Simulation summary

amorphous InGaZnO4 (cooled at 3 K/ps), O atom (bonded to 1 In and 2 Ga; 2.69 Å from the defect) at an O vacancy holding one H (charge +1; as H on metal; the missing O was bonded to 2 In and 1 Zn; nearest metals Zn at 2.1 Å, In at 2.1 Å, In at 2.1 Å, Ga at 3.0 Å and Zn at 3.5 Å) / DFT-r2SCAN (remark: not checked against measurements; a learned potential made the glass; without the cell's charged background, about 0.2 eV higher per unit of positive charge; with the core hole its sign may differ) / initial-state O 1s core-level binding energy shift relative to the O average in the defect-free film -0.06 eV / initial-state ΔBE(O 1s) vs. the same atom without the defect 0.02 eV
amorphous In-Ga-Zn oxide (In:Ga:Zn = 5:1:3), O atom (bonded to 4 In; 3.86 Å from the defect) at an O vacancy (charge +2; the missing O was bonded to 3 In and 1 Ga; nearest metals In at 2.3 Å, In at 2.3 Å, Ga at 2.5 Å, In at 2.6 Å and In at 3.4 Å) / DFT-r2SCAN (remark: not checked against measurements; a learned potential made the glass; without the cell's charged background, about 0.2 eV higher per unit of positive charge; with the core hole its sign may differ) / initial-state O 1s core-level binding energy shift relative to the O average in the defect-free film 0.36 eV / initial-state ΔBE(O 1s) vs. the same atom without the defect 0.26 eV